{"formula": "β-silicon nitride", "sg": "P6₃/m", "case": "complex formed by O substituting for N and P substituting for Si, lowest-energy structure taken separately for each charge", "xc": "r²SCAN", "remark": "the pair may not be bound; not checked against measurements", "transition level above valence band (+2/0) [eV]": 1.15, "pressure coefficient of the transition level's height above the valence band (+2/0) [meV/GPa]": 10, "pressure coefficient of the transition level's depth below the conduction band (+2/0) [meV/GPa]": 5}